{"formula": "D022 NbPd3", "sg": "I4/mmm", "case": "-2.4% biaxial strain in the (100) plane", "xc": "DFT-r2SCAN", "cell parameter along the c axis [Å]": 7.836, "theoretical density [g/cm3]": 11.39, "mean NN distance [Å]": 2.728, "shortest Pd–X distance (X in the first shell) [Å]": 2.722, "maximum first-shell Pd–neighbour separation r_max [Å]": 2.818, "strain component in the direction normal to (100) [%]": 3.006, "expt.": "unstrained NbPd3 (D022, I4/mmm): a = 3.895, c = 7.913 Å"}
{"formula": "Ru2Rh", "sg": "Cmcm", "case": "-2.4% uniaxial strain along [100]", "xc": "PW91", "density of states N(E) averaged over approximately EF ± 0.2 eV [states/eV per atom]": 0.880}